Q: What does r2SCAN+rVV10 give for Cs2WSe4 (Pnma) (remark: without LO-TO splitting)?
A: The highest zone-center phonon is 328 cm-1.

Q: What does r²SCAN give for SrGaSbO5 (C2/c) (remark: without LO-TO splitting)?
A: The highest zone-center phonon is 826 cm-1.

Q: What does r²SCAN give for Ba3GaN3 (P63/m) (remark: without LO-TO splitting)?
A: The highest zone-center phonon is 575 cm-1.

Q: What does r²SCAN give for KNaZnP2O7 (P21/c) (remark: without LO-TO splitting)?
A: The highest zone-center phonon is 1212 cm-1.